First-principles data

At the EV93 level, Rb2VF4 (I4/mmm) (-1% biaxial strain in the (001) plane) shows a largest spin moment on one atom of 2.689 μB.

According to r2SCAN+rVV10, AgMnInTe3 (P1) (+3% biaxial strain in the (100) plane, other dimensions held) has a largest spin moment on one atom of 4.533 μB.

At the r2SCAN level, Cu<sub>2</sub>Ge<sub>3</sub>O<sub>8</sub> (C2/m, No. 12) (remark: not the ground state; doubtful: two programs disagree under PBEsol) shows a largest spin moment on one atom of 0.706 μB.

At the HISS level, MnNiPdS<sub>6</sub> (P312, No. 149) (remark: not the ground state) shows a largest spin moment on one atom of 3.480 μB.

According to WC+U, La<sub>2</sub>InFeO<sub>6</sub> (R-3, No. 148) (remark: not the ground state) has a largest spin moment on one atom of 4.189 μB.

According to rVV10, MoTlOCl<sub>4</sub> (C2, No. 5) ((100) biaxial strain, ε = -1.5%) has a largest spin moment on one atom of 0.458 μB, an energy relative to the unstrained cell of 1.662 meV/atom and a mean in-plane stress, positive in tension of -0.772 GPa.

According to r2SCAN0, ilmenite-type NiTiO<sub>3</sub> (+4.5% strain along the [1-100] axis, no transverse cell relaxation) (remark: not the ground state) has a largest spin moment on one atom of 1.778 μB. Experiment gives unstrained NiTiO3 (R-3) an ordered moment of 2.3 μB (for Ni, neutron diffraction).

At the WC level, LiFeZrSnO<sub>6</sub> (R3, No. 146) (remark: not the ground state) shows a largest spin moment on one atom of 3.790 μB.

According to mBEEF, Rb<sub>2</sub>MoOBr<sub>5</sub> (I4mm, No. 107) (same cell size and shape as Cs<sub>2</sub>MoOBr<sub>5</sub>) has a largest spin moment on one atom of 0.924 μB.

According to LDA (VWN), NaMoTl2F6 (Fm-3m) (+2% biaxial strain in the (111) plane) has a largest spin moment on one atom of 1.937 μB.

At the HISS level, VPtS3Te (P3m1) (on the lattice of SnPtS3Te) shows a largest spin moment on one atom of 1.798 μB.

According to MGGAC, Mg<sub>2</sub>VO<sub>3</sub> (Immm, No. 71) has a largest spin moment on one atom of 2.560 μB.